r²SCAN+rVV10 gives aluminum-doped wurtzite Zn₀.₆₇Mg₀.₃₃O (12.5% of the cation sites) with 6.25% compensating cation vacancies (stress-free, one quasi-random Zn23Mg16Al6O48 cell) a mean Born effective charge of O (perpendicular to c) of -1.90 e and a mean Born effective charge of O (along c) of -1.97 e.
r2SCAN meta-GGA gives an O atom (bonded to 2 Ga and 1 Zn; 2.76 Å from the defect) (the higher in shift of 2 such) at an O vacancy (charge 0; the missing O was bonded to 2 Ga and 2 Zn; nearest metals Ga at 1.4 Å, Ga at 1.6 Å, Zn at 2.1 Å, Zn at 2.6 Å and Ga at 3.4 Å) in amorphous oxide of Ga and Zn in the atomic ratio 2:1 (remark: not checked against measurements; a learned potential made the glass; with the core hole its sign may differ) an initial-state O 1s binding-energy shift (relative to its element's mean in the defect-free film) of -0.13 eV and an initial-state O 1s binding-energy shift (relative to the same atom without the defect) of -0.21 eV.
LAK on r²SCAN geometries predicts that an H atom (neighbours In at 1.86 Å (which has 5 O), In at 2.12 Å (5 O); nearest O at 2.44 and 2.62 Å) at interstitial H (charge -1; as H on metal; nearest metals In at 1.9 Å, In at 2.1 Å, In at 3.0 Å, Zn at 3.3 Å and Ga at 3.6 Å) in amorphous In-Ga-Zn oxide (In:Ga:Zn = 4:2:3) (remark: such values missed their lab check, which had only other elements; a learned potential made the glass; usually not the lowest form at this charge) has a quadrupole coupling C_Q of ²H of 0.035 MHz and a field-gradient asymmetry η of 0.83.
PBEsol on rescaled r²SCAN geometries predicts that a freestanding 0.67 nm (110) film of Rh (rhodium) (space group No. 225) (5 atomic layers, with 9.8 H atoms/nm² adsorbed in an ordered layer on the top face) (remark: functionals differ widely on its moments) has a density of states at the Fermi level (per atom of the conductor) of 1.40 states/(eV atom).
LAK on r²SCAN geometries predicts that a Ga atom (bonded to 4 O; 2.73 Å from the defect) at an O vacancy (charge +2; the missing O was bonded to 2 Ga and 1 Zn; nearest metals Ga at 1.8 Å, Zn at 2.0 Å, Ga at 2.7 Å, Zn at 3.0 Å and Zn at 3.5 Å) in a-InGaZnO (In:Ga:Zn = 1:3:6) (remark: such values missed their lab check; a learned potential made the glass; includes a lasting rearrangement of the glass) has a quadrupole coupling C_Q of ⁷¹Ga of 21.4 MHz.
r2SCAN meta-GGA gives AlNiLu (space group No. 189) (r2SCAN structure) a ballistic conductance per area (across the (0001) plane) of 0.797 ×10¹⁵ S/m², a ballistic conductance per area (across the (10-10) plane) of 0.443 ×10¹⁵ S/m², a ballistic conductance per area (across the (11-20) plane) of 0.452 ×10¹⁵ S/m² and a ballistic conductance per area (across the (10-11) plane) of 0.777 ×10¹⁵ S/m².
r2SCAN meta-GGA gives the Σ49 (853)[-111] symmetric tilt grain boundary in diamond-cubic Si (remark: a lower structure may exist; may depend on the cell's size) a shortest Si-Si distance of 2.26 Å.
HISS gives an O-site vacancy paired with a Nb atom occupying a Hf lattice site (VO–NbHf) in baddeleyite-type hafnium oxide (on the O site with 4 Hf neighbours at a mean 2.20 Å, net spin 2 μB at charge -1 and 1 μB at charge -2) (remark: such barriers missed their lab check, and real ones can be far lower) a classical capture barrier from the configuration-coordinate curves (electron capture at charge -1) of 0.07 eV and a Marcus capture barrier (electron capture at charge -1) of 0.08 eV.
rev-vdW-DF2 predicts that *Al(CH₃)Br → *AlBr + *CH₃ on the Al-terminated (110) facet of Al₃Ta (remark: this method missed its lab check; the saddle has no imaginary mode on a rigid slab) has an activation barrier from the adsorbed reactant of 0.74 eV.
RPBE gives a 3-atom molybdenum cluster adsorbed on θ-TaN(0001) whose next N sites are all filled by NH (lowest form found, unreacted with the surface) (remark: the same calculation in r2SCAN+rVV10 missed its lab check; rests on an intact structure that is metastable against reacting with the surface; an idealized termination) a binding energy per atom against isolated adatoms (positive if bound) of 0.87 eV, an energy to detach one atom as an isolated adatom of 1.60 eV, an energy per atom relative to the bulk metal of 2.64 eV and a binding energy per atom against free atoms (positive if bound) of 3.01 eV.
rev-vdW-DF2 predicts that CH₂OH(a) → HCHO(a) + H(a) on the Ir(111) facet (remark: not checked against measurements) has a reaction energy (each species adsorbed separately) of 0.01 eV.
r²SCAN+rVV10 gives monoclinic P21/c HfO₂ co-doped with Sc (6.25%) and Nb (6.25%) on the cation sublattice (stress-free, one quasi-random Hf28Sc2Nb2O64 cell) an effective coordination number of O of 3.4 and a mean bond length of O of 2.120 Å.
r2SCAN meta-GGA predicts that a Zn atom (bonded to 4 O; 2.71 Å from the defect) at interstitial H (charge +1; as a hydroxyl; nearest metals Zn at 2.5 Å, Zn at 2.6 Å, Zn at 2.6 Å, Zn at 2.7 Å and Zn at 2.7 Å) in amorphous In-Zn oxide (In:Zn = 1:1) (remark: not checked against measurements; a learned potential made the glass; the structure isn't a minimum in HSE06; includes a lasting rearrangement of the glass; without the cell's charged background, about 0.2 eV higher per unit of positive charge; with the core hole its sign may differ) has an initial-state Zn 1s binding-energy shift (relative to its element's mean in the defect-free film) of 0.18 eV and an initial-state Zn 1s binding-energy shift (relative to the same atom without the defect) of 0.13 eV.
RPBE//PBE0-D3(BJ) predicts that the gas-phase reaction AlBrCl2 → AlCl2 + Br (remark: not checked against measurements) has a reaction enthalpy at 298 K of 370.2 kJ/mol.
DFT-LDA gives zinc blende Al₀.₇₅Sc₀.₂₅N with compensating cation and N vacancies on 4.17% and 4.17% of their respective sites (stress-free, one quasi-random Al34Sc12N46 cell) (remark: not checked against measurements) an energy relative to the wurtzite phase of 110.8 meV per formula unit.
optB88-vdW//rev-vdW-DF2 gives adsorbed SiH₃SiH₂SiH₂ on Sc–Si-terminated ScSi(010) (lattice constants ordered c < a < b) (remark: the same calculation in rev-vdW-DF2 missed its lab check; the program warned about an electronic state) a formation energy (against SiH4(g) and H2(g)) of -1.98 eV.
ωB97M-V/SMD//B3LYP-D4 with no outer waters predicts that the aqueous-phase complexation reaction Ti(OH)₄(H₂O)₂ + C₆H₆O₃ ⇌ Ti(C₆H₅O₃)(OH)₃(H₂O) + 2 H₂O (ligand, in any protonation state: maltolate) (remark: not checked against measurements, and ωB97M-V/SMD's mean absolute error on binding constants is 8.1 log units) has a log10 of the equilibrium constant at 25 °C of 9.8 and a standard Gibbs energy of reaction at 25 °C of -56.1 kJ/mol.
DD-RSH-CAM predicts that a Mo atom occupying a Zr lattice site (MoZr) in ZrO₂ (zirconia) (space group No. 137) has a distance from the Mo atom to its nearest neighbour, O (charge +2) of 1.78 Å, a displacement of the Mo atom from the lattice site (charge +2) of 0.00 Å, a distance from the Mo atom to its nearest neighbour, O (charge +1) of 1.86 Å, a displacement of the Mo atom from the lattice site (charge +1) of 0.00 Å, a distance from the Mo atom to its nearest neighbour, O (charge 0) of 1.99 Å and a displacement of the Mo atom from the lattice site (charge 0) of 0.01 Å.
RPBE//rev-vdW-DF2 predicts that an adlayer of PF3 on Si-terminated hexagonal MoSi2(10-11) (1.07 nm² cell) (remark: not checked against measurements) has a mean adsorption energy per adsorbate (negative if bound) (0.9 per nm²) of -0.39 eV, a mean adsorption energy per adsorbate (negative if bound) (1.9 per nm²) of -0.31 eV and a mean adsorption energy per adsorbate (negative if bound) (2.8 per nm²) of -0.13 eV.
r2SCAN meta-GGA gives a N-site vacancy paired with a C atom occupying a Si lattice site (VN–CSi) in β-silicon nitride (charge +3, on the N site with 3 Si at 1.73 Å, atom: N with 1 C at 1.40 Å and 2 Si at 1.82 to 1.84 Å, 1.4 Å from the defect) a Bader charge of N (ground state) of -1.81 e and a change in the Bader charge of N (from the perfect crystal) of 0.50 e.
PBE0-D3(BJ)//ωB97X-D3(BJ) gives the gas-phase dissociative electron attachment e⁻ + WEtF5 → WEtF4⁻ + F (remark: not checked against measurements) a thermochemical threshold energy at 0 K of 2.40 eV.
PBE0-D3(BJ) predicts that the gas-phase reaction ZrBr4 + NH3 → ZrBr3(NH2) + HBr (remark: not checked against measurements; the saddle lies below the separated products; the barrier from the reactants' complex may be much higher) has an activation enthalpy at 298 K (one step, from separated reactants) of 69.0 kJ/mol and an activation entropy at 298 K and 1 bar (one step, from separated reactants) of -130 J/(mol K).
a collision-limit estimate on CCSD(T)//PBE0-D3(BJ) with Lindemann falloff gives the gas-phase reaction RuH2(PF3)4 → Ru(PF3)4 + H2 (remark: not checked against measurements) a log10 of an upper bound on the rate constant in s⁻¹ (300 °C, in 100 Pa of N2) of 1.6.
RPBE ΔSCF on r²SCAN+rVV10 geometries gives a surface Ni atom (bonded to 6 Si, and to Ru of the adsorbate; 1.5 Å below the adsorbate-free surface's top heavy atom) beside reacted RuO4 (split into O3Ru (on Ni and Si) and O (on Si)) on bare NiSi(010), in the setting Pnma, whose b is the shortest axis (coverage 0.89 per nm²) (remark: its lab check passed, but had no case like this; the thin slab distorts; the surface is metastable, as it has a lower form; its calibration, in a metal, may not carry over; other products may be lower) a core-level Ni 2p3/2 binding energy (from the Fermi level, calibrated to one measured line) of 853.43 eV.
ωB97M-V//r²SCAN+rVV10 predicts that adsorbed C₂F₆ on hydroxylated alpha-Al₂O₃(0001), 15.3 bridging OH/nm² (coverage 0.73 per nm², intact) (remark: not checked against measurements) has an adsorption energy (negative if bound) of -0.29 eV.
r²SCAN ΔSCF gives an O atom (of a hydroxyl; neighbours Zn at 1.94 Å (which has 4 O), Zn at 2.07 Å (4 O), In at 2.38 Å (6 O); H at 0.973 Å; 0.97 Å from the defect) at interstitial H (charge -1; as a hydroxyl; nearest metals In at 2.4 Å, Zn at 2.5 Å, Zn at 2.6 Å, Zn at 2.8 Å and Zn at 2.9 Å) in amorphous oxide of In and Zn in the atomic ratio 1:3 (remark: a learned potential made the glass; it may ionize in a larger cell; metals trap two of the electrons, and in HSE06 such forms are almost never as stable as charge +1; includes a lasting rearrangement of the glass; without the cell's charged background, about 0.2 eV higher per unit of positive charge) a core-level O 1s binding-energy shift (relative to its element's mean in the defect-free film) of 1.32 eV.
transition-state theory on optB88-vdW//r²SCAN+rVV10 gives RuO4 adsorbed on NH₂/OH/NH-terminated amorphous Si₂N₂O (1.7, 3.4 and 3.4 groups/nm², respectively) (1.18 nm² cell, gas at 10 Pa) (remark: not checked against measurements; an electron probably moves on adsorption; one patch of a glass that a learned potential made; the slab has a lower form) a log10 of the equilibrium fractional coverage by the intact molecule, ignoring reactions (250 °C) of -6.6.
transition-state theory on r²SCAN+rVV10 predicts that the reaction Hf(NMe2)4 → Hf(NMe2)3* + NMe2* (Hf(NMe2)4 = tetrakis(dimethylamido)hafnium) at a full inhibitor layer of (dimethylamino)trimethylsilane (bound by SiMe3(NMe2) → SiC5H14N* + ½ H2; 2.0 per nm²) on bare Co(0001) slab (1.47 nm² cell, gas at 10 Pa) (remark: not checked against measurements; a structure isn't fully relaxed; from a constrained structure, not a true saddle; the final products' energy is unknown; the inhibitors move aside, over an unknown barrier; with estimated vibrations) has a log10 of the net rate per site in s⁻¹, ignoring competing reactions (150 °C) of -24.4, a log10 of the net rate per site in s⁻¹, ignoring competing reactions (250 °C) of -20.8 and a log10 of the net rate per site in s⁻¹, ignoring competing reactions (350 °C) of -18.3.
r²SCAN+SOC predicts that YPd2Ga (space group Pnma) (r2SCAN structure, axes c < b < a) has a mean Fermi velocity of 4.20 ×10⁵ m/s.
RPBE on r²SCAN geometries predicts that Ta interstitial in a-TaN (relaxed from the largest voids, mean over sites) (remark: not checked against measurements; a learned potential made the glass) has a solution energy (against bulk Ta) of 0.55 eV.
r²SCAN-D4//ωB97X-D3(BJ) predicts that the gas-phase dissociative electron attachment e⁻ + V(O)Me3 → V(O)Me2⁻ + CH3 (remark: not checked against measurements) has a thermochemical threshold energy at 0 K of 1.17 eV.
r²SCAN+rVV10 predicts that the reaction SiH2Cl2(g) → SiH2Cl* + Cl* (dissociative adsorption; SiH2Cl goes to the N atom and Cl to the Ga atom) at two bonded surface atoms (bare Ga and bare N) on clean GaN(11-20) (1.14 nm² cell) has a change in the cell's outward dipole (with the products adsorbed, from the surface before the step) of -0.08 e Å.